r2SCAN+rVV10 run on single Ru adatom on a 1-ML pseudomorphic Zn overlayer on Cu(100) (remark: not checked against measurements; a lower site may have been missed; the adatom is metastable, as it's lower once it enters or rearranges the surface; the adatom is partly embedded, or the surface buckles under it; functionals disagree on its spin; the added element's arrangement is assumed) finished: hopping diffusion barrier in the easiest direction = 0.631 eV
r2SCAN-D4//rev-vdW-DF2 run on solid C14H29BN2 (SMILES C#CB(N(C(C)C)C(C)C)N(C(C)C)C(C)C), crystalline molecular solid, Pbca phase, Z = 8 per primitive cell (remark: the same calculation in rev-vdW-DF2 missed its lab check on differences between like compounds) finished: static sublimation energy (no vibrations) = 89.7 kJ/mol, sublimation enthalpy at 298 K (estimated as the static energy minus 2RT) = 84.8 kJ/mol, D4 dispersion part of the static sublimation energy = 61.4 kJ/mol
HSE06 ΔSCF on r2SCAN+rVV10 geometries run on amorphous Al2O3 with 7.2 F per nm², C atom (bonded to 3 H and Si; C-Si 1.85 Å) of intact adsorbed SiMe2(NMe2)2, coverage 0.90 per nm² (remark: not checked against measurements; one small patch, and a learned potential made the glass; the surface is metastable, as it has a lower form) finished: core-level C 1s binding-energy shift (relative to C bonded to 3 H and Si in gaseous SiMe2(NMe2)2) = 1.66 eV
r²SCAN run on amorphous In-Zn oxide (In:Zn = 1:1), O atom (bonded to 4 In; 2.91 Å from the defect) at an O vacancy holding one H (charge +1; as H on metal; the missing O was bonded to 2 In and 2 Zn; nearest metals Zn at 1.9 Å, In at 2.1 Å, Zn at 2.6 Å, In at 3.0 Å and In at 3.6 Å) (remark: not checked against measurements; a learned potential made the glass; without the cell's charged background, about 0.2 eV higher per unit of positive charge; with the core hole its sign may differ) finished: initial-state O 1s binding-energy shift (relative to its element's mean in the defect-free film) = -0.20 eV, initial-state O 1s binding-energy shift (relative to the same atom without the defect) = -0.02 eV
r2SCAN-D4//ωB97X-D3(BJ) run on gas-phase abstraction Cu(acac)2 + O → Cu(CH3C(O)CHC(CH2)O)(acac) + OH, acac: acetylacetonate (remark: the same calculation in ωB97M-V missed its lab check on transition metals' reaction enthalpies) finished: reaction enthalpy at 298 K = -62.5 kJ/mol
HSE run on Al8SbAs7 [F-43m], Ge on Al's site, an ordered alloy, on the 16e site with 3 As + 1 Sb neighbours at a mean 2.49 Å, with the pure elements as reservoirs (remark: not checked against measurements) finished: formation energy with Fermi level in mid gap = 1.19 eV, most stable charge with Fermi level in mid gap = 1 e, formation energy with Fermi level at valence band top (charge +1) = 0.36 eV, formation energy with Fermi level at valence band top (charge 0) = 1.93 eV
optB88-vdW on rev-vdW-DF2 geometries run on clean AlN(10-10) surface, ordered monolayer of the thiol C12H23F3S (R-SH → RS* + H*, R = 12,12,12-trifluorododecyl, H* on a surface anion), 3.24 molecules per square nanometre, with 1 in the computational cell (remark: not checked against measurements) finished: reaction energy per molecule (from the uncoated surface and the gas, negative if favourable) = -4.43 eV
HSE06 ΔSCF run on amorphous HfO2 on amorphous SiO2, Hf atom (bonded to 6 O at 2.01 to 2.21 Å; bonded to the added O; 1.4 Å into the amorphous HfO2 from the interface) at interstitial O (charge +2; 1.8 Å into the amorphous HfO2 from the interface) in a stack (remark: atoms' shifts narrowly missed their lab check; one small model of the interface; includes a wider rearrangement of the stack; atoms move off their sites; the frozen core made Hf's shifts 21% too large in test molecules) finished: core-level Hf 4f binding-energy shift (relative to the same atom without the defect) = 0.84 eV
r2SCAN+rVV10 run on amorphous Ga2O3 network, one N2 molecule, at one cell's bottleneck, in a ring of 5 Ga and 5 O atoms, centred 1.68 Å from the nearest atom of the undisturbed glass, closest contact N to O 2.17 Å, at the transition state (remark: a learned potential made the glass; for the intact gas, which may also react with the glass; a lower path may be missing) finished: harmonic wavenumber of the guest with the glass held still (highest mode) = 2340 cm-1, harmonic wavenumber of the guest with the glass held still (2nd highest mode) = 420 cm-1, harmonic wavenumber of the guest with the glass held still (3rd highest mode) = 390 cm-1, harmonic wavenumber of the guest with the glass held still (4th highest mode) = 350 cm-1, harmonic wavenumber of the guest with the glass held still (5th highest mode) = 270 cm-1
ωB97X-D3(BJ) run on the reactant complex of the gas-phase ligand exchange CuI + SiH2Cl2 → CuH + SiHCl2I, singlet finished: Si-I distance (bond that the reaction forms) = 4.47 Å, Si-I Mayer bond order (bond that the reaction forms) = 0.02
rev-vdW-DF2//r2SCAN+rVV10 run on NiCl2(10-14) with one added NiCl2 unit, reaction Ni* + Cl* + HI(g) → NiI* + HCl(g) at the added Ni atom (originally bonded to 4 Cl), 1.44 nm² cell (remark: not checked against measurements; its electronic state is in doubt) finished: reaction energy of the ligand's uptake = -0.39 eV
rev-vdW-DF2//r2SCAN+rVV10 run on bare anatase TiO2(001), etch step *TiCl + HCl(g) → *TiCl-Cl + H (on 1 O) (HCl splitting its H-Cl bond; once the site has reacted with 1 HCl), 1.28 nm² supercell (remark: not checked against measurements; a barrierless path may exist; a higher saddle may lie on the way; other bonds change too; the product isn't quite the equation's; the saddle covers only a later part of the step; the saddle covers only part of the step; the surface is metastable, as it has a lower form) finished: reverse barrier = 0.65 eV
rev-vdW-DF2//r2SCAN+rVV10 run on bare siloxane-reconstructed α-quartz SiO2(0001), etch step (*O)4Si + HCl(g) → (*O)3SiCl + *OH (HCl breaking the Si-O back bond), cell area 1.44 nm² (remark: not checked against measurements) finished: adsorption energy before reaction (negative if bound) = -0.20 eV, reaction energy (from the separated reactants to the product) = -0.55 eV
DD-RSH-CAM run on Dy2O3 (dysprosium oxide) [#206], vanadium atom occupying a Dy lattice site, Wyckoff 24d, CN = 6 (O), d_avg = 2.28 Å finished: distance from the V atom to its nearest neighbour, O (charge -1) = 2.20 Å, displacement of the V atom from the lattice site (charge -1) = 0.03 Å
r2SCAN+rVV10 on rescaled r2SCAN geometries run on Ta5N6 [P63/mcm], O trapped at a vacancy of Ta, the lowest of the inequivalent Ta sites, O next to 2 Ta and 4 N, including the vacancy's formation, O taken from H2O with release of H2, removed Ta referred to the pure element (remark: not checked against measurements; the real crystal is probably full of vacancies, unlike this ideal one; a site further from the vacancy may bind it more) finished: solution energy (without zero-point energy) = 3.28 eV, solution energy (with zero-point energy from r2SCAN) = 3.08 eV
harmonic transition-state theory on RPBE//rev-vdW-DF2 run on the reaction N2O* → NO* + N* on Ru(0001) precovered with 1.9 chd per nm², 1.59 nm² cell, chd: 1,3-cyclohexadiene finished: log10 of the forward rate constant in s⁻¹ (200 °C) = 11.1, log10 of the forward rate constant in s⁻¹ (300 °C) = 11.4, log10 of the forward rate constant in s⁻¹ (400 °C) = 11.6, log10 of the backward rate constant in s⁻¹ (300 °C, per site at unit coverages) = -5.0, log10 of the reaction probability per collision from the gas (300 °C, if the layer doesn't block it) = -1.9
harmonic transition-state theory on RPBE//rev-vdW-DF2 run on fragmentation of adsorbed Mo(CO)5 into Mo(CO)4 and CO adspecies on Si-terminated Mo5Si3(110) finished: log10 of the backward rate constant in s⁻¹ (300 °C, per site at unit coverages) = 7.1
optB88-vdW on rev-vdW-DF2 geometries run on pristine Rh(111), ordered monolayer of the phosphonic acid C4H11O3P (R-PO(OH)2 → RPO3H* + ½ H2, R = butyl), 4.02 molecules per square nanometre, with 1 in the computational cell (remark: this kind of calculation missed its lab check; such changes were mostly too negative; noisy by about 0.05 eV) finished: change in work function on coating = -1.62 eV
HSE run on 4H-silicon carbide, complex of a P atom occupying a C lattice site and a Ti atom occupying a Si lattice site (PC–TiSi), most favourable atomic arrangement for each defect charge (remark: not checked against measurements) finished: change in formation energy at a hydrostatic volume change of -1.5% (charge 0) = 366 meV, change in formation energy at a hydrostatic volume change of +1.5% (charge 0) = -358 meV, change in formation energy at -2% biaxial strain in the (001) plane (charge 0) = 1144 meV, change in formation energy at +2% biaxial strain in the (001) plane (charge 0) = -1101 meV, change in formation energy at -1% strain under uniaxial stress along [100] in the most favourable orientation (charge 0) = 206 meV, change in formation energy at +1% strain under uniaxial stress along [100] in the most favourable orientation (charge 0) = -237 meV
r2SCAN+rVV10 run on β-Si3N4(0001) with 6.0 × 10¹⁴ NH2/cm² and 6.0 × 10¹⁴ NH/cm², etch step (*N)2(*NH)SiCl + HF(g) + H2O(g) → (*N)2SiClF···*NH2 + H2O(g) (HF adding across the Si-N back bond (to *NH), with H2O as the proton's relay), cell area 1.50 nm² finished: zero-point correction to the activation barrier (from the adsorbed state) = -0.10 eV, zero-point correction to the transition-state energy (relative to the separated reactants) = 0.06 eV, zero-point correction to the co-adsorption energy of both molecules before reaction = 0.16 eV
harmonic transition-state theory on r2SCAN+rVV10//rev-vdW-DF2 run on reaction cyclo[C(CH3)(NCH3)N(CH3)SiH2]* → SiH2C(CH3)(NCH3)2* on Ni/Si-terminated NiSi(010) (axes b < a < c) (remark: the same calculation in rev-vdW-DF2 missed its lab check on barriers; a bond is so stretched that an adsorbate may be little more than its pieces; the barrier may be far too high, as the path may not begin at the reactant's lowest pose; only an estimate, as no saddle converged) finished: log10 of the forward rate constant in s⁻¹ (200 °C) = 10.8, log10 of the forward rate constant in s⁻¹ (300 °C) = 11.2, log10 of the forward rate constant in s⁻¹ (400 °C) = 11.5
LAK on r2SCAN geometries run on amorphous oxide with a metal composition of In:Ga:Zn = 1:1:2, In atom (bonded to 6 O at 2.07 to 2.39 Å), quenched, defect-free, sample ID 7 (remark: such values missed their lab check, which had only other elements; a learned potential made the glass) finished: quadrupole coupling C_Q of ¹¹⁵In = -276 MHz
HSE run on MgO [Fm-3m], B on Mg's site next to F on O's site, charge +1, spin 1/2, about Cs symmetry, nucleus: Mg with 6 O at 2.04 to 2.11 Å and 1 B at 2.54 Å, 2.54 Å from the atom with the most spin, mean of 2 alike (remark: the isotropic part lacks core polarization) finished: isotropic ²⁵Mg hyperfine coupling a = -3.85 MHz, axial ²⁵Mg hyperfine coupling b (A∥ = a + 2b) = -0.16 MHz
r2SCAN+rVV10 run on isolated Sb adatom at the A step of stepped Ni(111) (square microfacet) (remark: this method missed its lab check on barriers) finished: hopping barrier on the upper terrace = 0.140 eV, hopping barrier along the step's foot = 0.377 eV, barrier for descending the step by a hop, from its upper edge = 0.570 eV, Ehrlich-Schwoebel barrier by a hop (descent saddle less terrace saddle) = 0.562 eV, barrier for descending the step by exchange, from its upper edge = 0.371 eV, Ehrlich-Schwoebel barrier by exchange (descent saddle less terrace saddle) = 0.362 eV
PBE0-D3(BJ) on r2SCAN+rVV10 geometries run on amorphous ZrO2, reaction Zr-O + CH3OH → Zr-OCH3 + H-O of one molecule with one Zr-O bond, lowest found in a search over such bonds (remark: the same calculation in r2SCAN+rVV10 missed its lab check on reaction energies; a learned potential made the glass; the search is unsure in glasses with a metal; the attacked bond doesn't fully break) finished: reaction energy (from the free gas and the empty glass, negative if favourable) = -0.22 eV
r2SCAN+rVV10 run on rutile-phase TiO2 containing 1 Nd and 1 Ta in place of Ti atoms per 16 formula units, most stable configuration found, cell and ions fully relaxed, Cm symmetry (remark: not checked against measurements; the rutile cell is partly reconstructed; the rutile cell can't hold a distortion that may lower it; 4f levels left out) finished: share of O in the valence band edge = 0.97, share of Ti in the conduction band edge = 0.87, share of O in the conduction band edge = 0.07, share of Ta in the conduction band edge = 0.06
G₀W₀@r2SCAN + r2SCAN relaxation energies run on tetragonal perovskite barium titanate, Ir atom occupying a Ba lattice site (IrBa) (remark: the perfect host is probably unstable at 0 K; spin-orbit coupling matters here, and is left out; less sure for a partly filled d or f shell; a charge may not be stable; the host's gap is unsure; not converged with the cell's size; not checked against measurements) finished: transition level above valence band (+4/+3) = 0.52 eV, transition level above valence band (+3/+2) = 1.01 eV, transition level above valence band (+1/0) = 2.45 eV, transition level above valence band (0/-1) = 2.45 eV
r²SCAN run on Cu2O (cuprous oxide) [#224], complex of a Na atom occupying a Cu lattice site and a Zn atom occupying a Cu lattice site (NaCu–ZnCu), net charge +1 e finished: Bader charge of O (one atom 0.9 Å from the defect's centre) = -1.16 e, Bader charge of Cu (mean over 2 atoms 2.5 Å from the defect's centre) = 0.55 e, Bader charge of O (one atom 3.2 Å from the defect's centre) = -1.13 e, Bader charge of Cu (mean over 2 atoms 3.3 Å from the defect's centre) = 0.55 e, Bader charge of Cu (one atom 3.5 Å from the defect's centre) = 0.54 e, Bader charge of O (one atom 3.7 Å from the defect's centre) = -1.14 e
HSE run on an O vacancy near the interface of ZrO2/SiO2 on Si(001), 3.7 Å into the amorphous ZrO2 from interface 3, the second interface of SiO2 with ZrO2, at a site bonded to 3 Zr (remark: one site in one model; shallow levels aren't counted; a lower structure may be missing) finished: stable charge with the Fermi level at the VBM of Si = 2 e, stable charge with the Fermi level at the CBM of Si = 0.00 e
r2SCAN+rVV10 run on bare Ir(111), band of the symmetric Ir-N stretch of N bonded to two C and two Ir (mixed with the skeletal bend at Si bonded to three C and Ir; one mode per cell) at the reacting site before the step SiMe3* → SiMe2* + Me* (earlier: SiMe3(NMe2) dissociates at its bond to NMe2), 1.0 nm² cell (remark: not checked against measurements) finished: infrared intensity (per cell, field normal to the surface) = 4.5 km/mol
r²SCAN run on amorphous oxide with a metal composition of In:Ga:Zn = 2:1:3, Zn atom (bonded to 4 O; 2.55 Å from the defect) (the higher in shift of 2 such) at interstitial H (charge -1; as a hydroxyl; nearest metals Zn at 2.6 Å, Zn at 2.6 Å, In at 2.6 Å, In at 2.8 Å and In at 2.8 Å) (remark: not checked against measurements; a learned potential made the glass; it may ionize in a larger cell; metals trap two of the electrons, and in HSE06 such forms are almost never as stable as charge +1; includes a lasting rearrangement of the glass; without the cell's charged background, about 0.2 eV higher per unit of positive charge; with the core hole its sign may differ) finished: initial-state Zn 1s binding-energy shift (relative to its element's mean in the defect-free film) = 0.43 eV, initial-state Zn 1s binding-energy shift (relative to the same atom without the defect) = 0.29 eV
r2SCAN with half a core hole run on non-crystalline Ga-Zn oxide of metal composition Ga:Zn = 2:1, O atom (neighbours Ga at 1.87 Å (which has 4 O), Ga at 1.89 Å (4 O), Zn at 1.99 Å (4 O)), quenched structure 8, no defects, broadening of 1 eV, energy axis shifted so the ZnO peak matches experiment (remark: such values missed their lab check; a learned potential made the glass) finished: onset of the O K-edge absorption (where the cross-section reaches 0.25 Mb) = 532.70 eV, centroid of the O K-edge absorption (over 528 to 548 eV) = 538.93 eV, peak energy of the O K-edge absorption (1st of 4 peaks) = 534.6 eV, peak energy of the O K-edge absorption (2nd of 4 peaks) = 535.8 eV, peak energy of the O K-edge absorption (3rd of 4 peaks) = 537.8 eV, peak energy of the O K-edge absorption (4th of 4 peaks) = 540.9 eV